Calculated properties

Q: What does VASP (LDA) give for 60 nm of Si with 4×10²⁰ cm⁻³ P on 5×10¹⁸ cm⁻³ B, after 0.001 s at 1250 °C with 0.8 times the interstitials?
A: The sheet rho is 83.7 Ω/sq and the electrically active surface concentration is 35.4 10¹⁹ cm⁻³.